Simulation summary

amorphous In-Ga-O with In:Ga = 1:5, Ga atom (bonded to 5 O; 3.65 Å from the defect) at an O vacancy (charge 0; the missing O was bonded to 1 In and 2 Ga; nearest metals In at 1.4 Å, Ga at 1.5 Å, Ga at 2.5 Å, In at 3.4 Å and Ga at 3.6 Å) | r2SCAN (remark: not checked against measurements; a learned potential made the glass; with the core hole its sign may differ) | initial-state Ga 1s binding-energy shift (relative to its element's mean in the defect-free film) 0.51 eV | initial-state Ga 1s binding-energy shift (relative to the same atom without the defect) -0.04 eV
amorphous Ga-Zn-O with Ga:Zn = 5:1, Ga atom (bonded to 4 O; 3.59 Å from the defect) at an O vacancy with one H 2.2 Å away (charge -1; as H on metal; the missing O was bonded to 2 Ga and 1 Zn; the metals nearest to the vacant site are Ga at 1.4 Å, Ga at 1.6 Å, Zn at 2.4 Å, Ga at 2.7 Å and Zn at 3.1 Å) | r2SCAN (remark: not checked against measurements; a learned potential made the glass; metals trap two of the electrons; without the cell's charged background, about 0.2 eV higher per unit of positive charge; with the core hole its sign may differ) | initial-state Ga 1s binding-energy shift (relative to its element's mean in the defect-free film) -0.17 eV | initial-state Ga 1s binding-energy shift (relative to the same atom without the defect) -0.14 eV
amorphous In-Ga-Zn oxide (In:Ga:Zn = 1:4:1), Ga atom (bonded to 6 O; 3.47 Å from the defect) at interstitial H (charge +1; as a hydroxyl; nearest metals Ga at 2.3 Å, In at 2.8 Å, Ga at 3.0 Å, Zn at 3.1 Å and Ga at 3.2 Å) | r2SCAN (remark: not checked against measurements; a learned potential made the glass; includes a lasting rearrangement of the glass; without the cell's charged background, about 0.2 eV higher per unit of positive charge; with the core hole its sign may differ) | initial-state Ga 1s binding-energy shift (relative to its element's mean in the defect-free film) -0.18 eV | initial-state Ga 1s binding-energy shift (relative to the same atom without the defect) 0.03 eV
amorphous Ga-Zn-O with Ga:Zn = 2:1, Ga atom (bonded to 4 O; 3.50 Å from the defect) at an O vacancy (charge 0; the missing O was bonded to 3 Ga; nearest metals Ga at 1.4 Å, Ga at 1.9 Å, Ga at 2.7 Å, Zn at 3.2 Å and Ga at 3.5 Å) | r2SCAN (remark: not checked against measurements; a learned potential made the glass; with the core hole its sign may differ) | initial-state Ga 1s binding-energy shift (relative to its element's mean in the defect-free film) -0.18 eV | initial-state Ga 1s binding-energy shift (relative to the same atom without the defect) -0.14 eV
amorphous In-Ga-Zn oxide (In:Ga:Zn = 2:3:1), Ga atom (bonded to 4 O; 3.96 Å from the defect) at interstitial H (charge -1; as H on metal; nearest metals Zn at 1.6 Å, Ga at 1.7 Å, Ga at 3.2 Å, Ga at 3.5 Å and Zn at 3.6 Å) | r2SCAN (remark: not checked against measurements; a learned potential made the glass; usually not the lowest form at this charge; without the cell's charged background, about 0.2 eV higher per unit of positive charge; with the core hole its sign may differ) | initial-state Ga 1s binding-energy shift (relative to its element's mean in the defect-free film) 0.36 eV | initial-state Ga 1s binding-energy shift (relative to the same atom without the defect) 0.27 eV
amorphous Ga2O3, Ga atom (bonded to 5 O; 2.42 Å from the defect) at an O vacancy (charge +2; the missing O was bonded to 3 Ga; nearest metals Ga at 1.8 Å, Ga at 2.1 Å, Ga at 2.4 Å, Ga at 2.8 Å and Ga at 3.3 Å) | r2SCAN (remark: not checked against measurements; a learned potential made the glass; the structure isn't a minimum in HSE06; includes a lasting rearrangement of the glass; without the cell's charged background, about 0.2 eV higher per unit of positive charge; with the core hole its sign may differ) | initial-state Ga 1s binding-energy shift (relative to its element's mean in the defect-free film) 0.24 eV | initial-state Ga 1s binding-energy shift (relative to the same atom without the defect) 0.03 eV